Computed values

Calculations on nickel replacing boron in c-BN (net magnetization 3 μB (q = 0), 2 μB (q = -1)) with r2SCAN + one-dimensional multiphonon theory with HSE06 coupling (remark: other routes probably dominate; such values missed their lab check badly, and real capture can be far faster) yield a direct multiphonon hole capture cross-section at 300 K, charge state -1 of 4.2e-23 cm².
With r2SCAN + one-dimensional multiphonon theory with HSE06 coupling, we obtain for a pair made of the chlorine interstitial and a substitutional arsenic impurity in Si-I (M_tot = 1 μ_B at q = +1, M_tot = 0 μ_B at q = 0, metastable state at q = +1) (remark: it has rearranged away from the named sites; one charge is never the lowest (negative U); one charge would lose its carrier to a band; such values missed their lab check badly, and real capture can be far faster) a direct multiphonon hole capture cross-section at 300 K, charge state 0 of 1.3e-16 cm².